Computed values

We ran SevenNet-0 (machine-learned potential) on Co2 Fe1 Ni1 (space group I-4m2) (-0.8% (001) biaxial strain) and found that its ΔE vs. the undeformed cell is 0.550 meV per atom and its ⟨σ∥⟩ (tension positive) is -1.020 GPa. We ran DFT (PBEsol) on Al1 Bi4 In1 Se8 (space group P2/m) (+1% [100] uniaxial strain) (remark: doubtful: it relaxed to a cell whose proportions differ from the given one's by over 8%) and found that its mean atomic volume is 26.0 Å^3/atom. When C10H6As4O4 (space group Fmmm) (-1.2% biaxial strain in the (001) plane) is calculated with r²SCAN+D3(BJ), the lattice constant a is 6.408 Å, the cell parameter along the b axis is 11.73 Å, the unit cell dimension c is 18.33 Å, the density ρ is 2.361 g/cm³, the nearest-neighbor distance averaged over all atoms is 1.272 Å and the shortest H–neighbor distance in the first coordination shell is 0.974 Å. We ran hybrid DFT (HSE06) on F3 I1 Pd1 Tl2 (space group Amm2) and found that its formation enthalpy is -1.41 eV per atom.